First-principles data

| crystal | symmetry | functional | result |
|---|---|---|---|
| VMoSi2Ge2 | Cm | PET-OMat-S (machine-learned potential) | E_f -0.26 eV per atom |
| MgYAg2 | No. 225 | PET-OMAD-S (machine-learned potential) | B0 70 GPa |